Calculated properties

formula & symmetry & functional & total magnetic moment per atom [μ_B/atom] \\
\hline
monoclinic NH₄VP₂O₇ & #14 & r²SCAN+U & 0.13 \\